Calculated properties

Crystal, Space group, System, experimental value, Method, Remark, Result
YHS2, "Pmn21, orthorhombic", -, -, HSE06+D3, -, calculated energy band gap 3.34 eV
Rb2NbSeCl5, "I4mm, tetragonal", -, -, r2SCAN+D3(BJ), -, formation energy from the elements -1.83 eV atom⁻¹
MnP-type PtGe, Pnma, +3% biaxial strain in the (001) plane, -, r2SCAN meta-GGA, -, average DOS within approximately ±0.2 eV of the Fermi level 0.232 states/eV per atom; elastic strain energy 19.92 meV atom⁻¹; mean in-plane stress (negative in compression) 6.206 GPa
Ba2BiTaO6, "R-3, rhombohedral", "biaxial ε∥ = +2%, (10-10) plane", -, PET-OMat-S (machine-learned potential), -, elastic strain energy 3.734 meV atom⁻¹; mean in-plane stress (negative in compression) 2.886 GPa
YMn2Ga2C, "P4/mmm, tetragonal", -, -, HISS, -, net magnetization 1.03 μB/atom
K2PtAs2, Cmcm, -, -, r2SCAN+SOC, -, volume per atom 28.1 Å³ per atom
MoPt3, "Pmmm, orthorhombic", -, -, LDA (VWN), -, average DOS within approximately ±0.2 eV of the Fermi level 0.739 states/eV per atom; mean Fermi velocity ⟨vF⟩ 5.202 10⁵ m/s
AlSbSiS, P3m1, -, -, PBEsol0, -, calculated energy band gap 1.95 eV
Ag2In2SeTe3, "C2, monoclinic", -, -, HSE06 hybrid DFT, -, formation energy from the elements -0.44 eV atom⁻¹
Mn2Co, "P-3m1, trigonal", -, -, DFT (PBEsol), doubtful, formation energy from the elements 0.04 eV atom⁻¹
LaPdGe2Sn, "I4mm, tetragonal", -, -, PET-OMat-S (machine-learned potential), without LO-TO splitting, highest-frequency Γ mode without LO–TO splitting 205 1/cm
ThOHBr, "R-3m, rhombohedral", -, -, r2SCAN+D3(BJ), -, mass per unit volume 7.604 g/cm^3; average distance from each atom to its closest neighbor 2.478 Å; lattice parameter along the a axis 3.940 Å; unit-cell parameter c 32.06 Å; mean bond length between the Br site and its 7 nearest neighbours 3.077 Å
MgZn3S2Te2, C2, +0.8% uniaxial strain along [100], -, HSE06 hybrid DFT, without LO-TO splitting, highest-frequency Γ mode without LO–TO splitting 344 1/cm
Cr3N, "P6322, hexagonal", "biaxial ε∥ = -1.5%, (0001) plane", -, HSE06 hybrid DFT, -, average DOS within approximately ±0.2 eV of the Fermi level 0.596 states/eV per atom; elastic strain energy 6.926 meV atom⁻¹; mean in-plane stress (negative in compression) -8.450 GPa
CdSe, "P42/mnm, tetragonal", +2.4% [110]/[001] shear strain, unstrained CdSe (P63mc): band gap = 1.7 eV (300 K), TASK, -, calculated direct band gap 2.116 eV
NbRu2CN2, "Amm2, orthorhombic", -, -, r2SCAN meta-GGA, -, mass per unit volume 9.099 g/cm^3; average distance from each atom to its closest neighbor 2.156 Å; lattice parameter along the a axis 2.830 Å; b-axis length 2.895 Å; unit-cell parameter c 14.93 Å; mean bond length between the Ru site and its 6 nearest neighbours 2.200 Å
FeBiTe, "P21/c, monoclinic", -, -, PBE0, -, volume per atom 21.3 Å³ per atom
TaNb2N3, P63mc, -, -, HSE06 hybrid DFT, -, average DOS within approximately ±0.4 eV of the Fermi level 0.214 states/eV per atom
SrCa3O4, Pm-3m, -, -, OFR2, -, formation energy from the elements -2.95 eV atom⁻¹
Rh5Ir, P4/mmm, -, -, DFT (PBEsol), -, formation energy from the elements -0.01 eV atom⁻¹
Ta2AuGa, "Cmm2, orthorhombic", -, -, HSE06 hybrid DFT, -, average DOS within approximately ±0.2 eV of the Fermi level 0.344 states/eV per atom; mean Fermi velocity ⟨vF⟩ 5.460 10⁵ m/s
Ba2ScAsO6, "Fm-3m, cubic", -, -, PET-OMat-S (machine-learned potential), -, bulk modulus 143 GPa
D0a TiCu3, -, -1.5% uniaxial strain parallel to [100], -, r2SCAN meta-GGA, -, volume per atom 12.5 Å³ per atom
Mg2VN3, C2/c, -, -, DFT (PBEsol), -, electron effective mass m* 0.96 m_0